Crystal & Space group & System & Functional & Result \\
\hline
4H-AgI & P6$_3$mc, #186 & two-dimensional structure, 2-layer stack & DFT-r2SCAN & hole mass (harmonic mean over directions) 0.548 m_e \\
Ni$_8$ScP$_2$(001) surface & C2/m, #12 & thickness t = 20.2 Å & DFT-r2SCAN & mean distance to the nearest neighbour 2.207 Å; distance between the film's outermost nuclei 18.42 Å; shortest distance between two atoms 2.118 Å \\
Pd2AuZn & - & (110) film, about 9 Å thick, with Ag for the outermost Au & DFT-PBEsol & density of states within about 0.2 eV of the Fermi level 0.271 states/eV per atom \\
CdLiPSe$_4$(100) surface & I-4, #82 & thickness t = 6.2 Å & HISS+SOC & electron affinity 3.4 eV \\
InRuZr & - & (010) surface slab, approximately 12 Å in thickness, {001}-oriented in the parent tetragonal frame, cadmium in place of the outermost indium & TASK & work function 3.2 eV \\
Ni$_3$Pt$_2$Co(010) surface & Cm, #8 & thickness t = 7.9 Å & HISS & net magnetic moment 1.0 μB per atom \\
Cr2Ru & Fd-3m & neutral Cr-on-Ru antisite, 24-atom cell, Cr-rich & DFT-r2SCAN & formation energy 1.8 eV \\
Y$_2$RbCsSe$_4$(11-20) surface & P-6m2, #187 & thickness t = 6.3 Å & DFT-HSE06 & mean distance to the nearest neighbour 2.920 Å; distance between the film's outermost nuclei 5.482 Å; shortest distance between two atoms 2.693 Å \\